Computed values

Ge5Sn (No. 44) / DFT-PBE / volume: 25.8 Å³ per atom
ordered AlP0.5As0.5 (No. 160), +1.5% biaxial strain in the (11-20) plane / DFT-PBE / volume: 22.7 Å³ per atom